Crystal  Space group  Method  Formation energy [eV per atom]
CsPaCl6  P-31c  r²SCAN+rVV10  -2.28